Simulation summary

Ge$_{0.933}$Cr$_{0.067}$Te (R3m), substitutionally disordered alloy
functional: r2SCAN+rVV10
mean abs. μ$_{spin}$ in Cr spheres: 3.75 μB